A15 Mo3Ge (space group Pm-3n), Re substituting for Ge, 1 in 8; vdW-DF3-opt2 (remark: doubtful: it includes the strain energy of another functional's geometry); substitution energy: 1.27 eV
cubic BaSi2, tellurium on the silicon site, 1 in 16; DFT-r2SCAN; substitution energy: -0.03 eV
Mg2Pd9In (space group P4/mmm), Al substituting for In, 1 in 4; rMS-RPBEl (remark: doubtful: it includes the strain energy of another functional's geometry); substitution energy: -0.84 eV
La3Pd2Sn4 (space group C2/m), lutetium on the lanthanum site (8-fold site), 1 in 12; DFT-HSE06; substitution energy: 0.90 eV
Hf4Zr3CN6 (space group Cm), oxygen on the nitrogen site (site 6 of 6), 1 in 18; DFT-r2SCAN; substitution energy: -1.25 eV
YPdTl (space group P31m), Au substituting for Tl, 1 in 9; DFT-HSE06; substitution energy: -0.19 eV
Na2TaBiO6 (space group R3), cadmium on the sodium site (site 2 of 2), 1 in 8; PET-MAD-S 1.6 (machine-learned potential); substitution energy: 0.94 eV
Sr2PtCu3Ge4 (space group C222), bismuth on the germanium site (site 3 of 3), 1 in 12; DFT-PBEsol (remark: doubtful); substitution energy: 0.37 eV
Ru2Al3 (space group I4/mmm), Bi substituting for Al (next to 6 Al and 8 Ru), 1 in 15; WC (remark: doubtful: it includes the strain energy of another functional's geometry); substitution energy: 2.72 eV
ThSi2-type YSi2 (space group I4_1/amd), gadolinium on the yttrium site, 1 in 10; rMS-RPBEl (remark: doubtful: it includes the strain energy of another functional's geometry); substitution energy: -0.06 eV
Ba2MgAu6Si (space group R-3m), indium on the gold site, 1 in 18; optPBE-vdW (remark: doubtful: it includes the strain energy of another functional's geometry); substitution energy: 0.65 eV
Zr5Te6 (space group P-3m1), ruthenium on the zirconium site (site 1 of 4), 1 in 15; DFT-PBEsol; substitution energy: 3.51 eV
Sr2AgCu3As4 (space group C222), gold on the copper site (4-fold site), 1 in 9; r²SCAN+D3(BJ); substitution energy: -0.11 eV
In5As2Sb3 (space group Cm), Se substituting for Sb (site 2 of 3), 1 in 9; DFT-PBEsol (remark: doubtful); substitution energy: -0.60 eV
Y6MnAs2 (space group P31m), zinc on the arsenic site, 1 in 6; MACE-MPA-0 (machine-learned potential); substitution energy: 2.42 eV
C15 TiCo2 (space group Fd-3m), Au substituting for Co, 1 in 16; vdW-DF2 (remark: doubtful: it includes the strain energy of another functional's geometry); substitution energy: 1.42 eV
Sr3Pt7Au2 (space group C2/m), silver on the gold site, 1 in 6; DFT-r2SCAN; substitution energy: 0.24 eV
A15 Mo3Ir, tin on the iridium site, 1 in 8; r²SCAN+SOC; substitution energy: 0.81 eV
Nb3Au2 (space group I4/mmm), molybdenum on the niobium site (next to 2 Au and 12 Nb), 1 in 15; TM (remark: doubtful: it includes the strain energy of another functional's geometry); substitution energy: -0.01 eV
MgHfPd2 (space group Fm-3m), zirconium on the hafnium site, 1 in 8; DFT-PBEsol; substitution energy: 0.03 eV
BaNiO3 (space group P6_3mc), tantalum on the nickel site, 1 in 6; DFT-r2SCAN (remark: doubtful: it includes the strain energy of another functional's geometry); substitution energy: -6.37 eV
AuCuInSn3 (space group P3m1), bismuth on the tin site (site 4 of 6), 1 in 18; DFT-PBEsol; substitution energy: 0.27 eV
CuIrS2 (space group P2_1/m), titanium on the iridium site, 1 in 8; r²SCAN+D3(BJ)-ATM; substitution energy: -2.27 eV
Hf2Ti2S5Se3 (space group P3m1), vanadium on the hafnium site (site 1 of 2), 1 in 8; r²SCAN+D3(BJ)-ATM; substitution energy: 2.43 eV
W2SeTe3, vanadium on the tungsten site (next to 2 Se and 4 Te) in a sheet, 1 in 12; DFT-r2SCAN (remark: doubtful); substitution energy: -0.54 eV
Ti3Al (space group P6_3/mmc), lead on the titanium site, 1 in 18; DFT-r2SCAN; substitution energy: 0.88 eV
GeSe2 (space group Fdd2), tungsten on the germanium site (site 1 of 2), 1 in 12; LAK (remark: doubtful: it includes the strain energy of another functional's geometry); substitution energy: 1.19 eV
Rb2PdO2 (space group Cmc2_1), cesium on the rubidium site (4-fold site), 1 in 12; DFT (LDA) (remark: doubtful: it includes the strain energy of another functional's geometry); substitution energy: 0.17 eV
BaMg2Zn2Ge2 (space group R-3m), silicon on the germanium site, 1 in 8; PET-MAD-S 1.6 (machine-learned potential); substitution energy: 0.41 eV
chalcopyrite ZnGeAs2 (space group I-42d), nickel on the germanium site, 1 in 8; DFT-r2SCAN (remark: doubtful); substitution energy: 1.22 eV
Ti2ZrMoSe8, antimony on the selenium site (next to 1 Mo and 2 Ti) in a sheet, 1 in 16; r²SCAN+D3(BJ)-ATM (remark: doubtful: it includes the strain energy of another functional's geometry); substitution energy: 1.71 eV
CoNiCu3Al5 (space group P4mm), gallium on the aluminum site (site 5 of 5), 1 in 20; DFT-r2SCAN; substitution energy: 0.59 eV